First-principles data

Al$_{15}$P$_{11}$Si$_3$ [#25] by r²SCAN => net moment 0.00 μB per atom
GaGeNbO$_6$ [#82] by r²SCAN => net moment 0.00 μB per atom
HgP$_2$ [#33] by r²SCAN => net moment 0.00 μB per atom
Al$_3$C$_2$O$_5$Sc$_3$ [#194] by r²SCAN+rVV10 => net moment 0.00 μB per atom